| compound | symmetry | method | computed band gap [eV] |
|---|---|---|---|
| Ag$_2$BAsS$_4$ | Pmn2$_1$ | DFT-r2SCAN | 1.3 |
| Mn$_3$Nb$_2$Sc | P4/mmm | DFT-r2SCAN | 0.0 |
| C$_6$H$_{12}$N$_2$O$_5$S | P-1 | DFT-HSE06 | 4.4 |
| C$_{26}$H$_{22}$MnN$_{12}$ | P-1 | DFT-HSE06 | 3.2 |
| ZnAu$_6$Ge | I4/mmm | DFT-HSE06 | 0.0 |
| NpIn$_2$RbCl$_6$ | R3 | DFT-HSE06 | 3.6 |
| NaMn2Se3 | P-3m1 | DFT-HSE06 | 0.0 |
| Ti$_6$PdS$_{12}$ | C2/m | DFT-HSE06 | 0.0 |
| ZnPuO4 | Pnc2 | DFT-r2SCAN | 0.7 |
| W3Mo | I4/mmm | DFT-r2SCAN | 0.0 |
| FeTl$_2$F$_6$ | P-1 | DFT-HSE06 | 0.2 |
| Fr$_2$TeS$_2$ | Cmc2$_1$ | DFT-HSE06 | 2.1 |
| CsScNpSe5 | Cmcm | DFT-HSE06 | 1.1 |
| UCsSe$_2$ | P6$_3$/mmc | DFT-HSE06 | 0.7 |
| Y$_7$SbAs$_5$ | Cmcm | r2SCAN+rVV10 | 0.0 |
| ZnRh$_4$La$_2$P$_3$ | P-4m2 | DFT-r2SCAN | 0.0 |